First-principles data

We ran rev-vdW-DF2 on solid Os3(CO)9Se2 (molecular crystal, space group P-1, 2 formula units per primitive cell) and found that its nearest Os–O distance between neighboring molecules is 3.93 angstrom.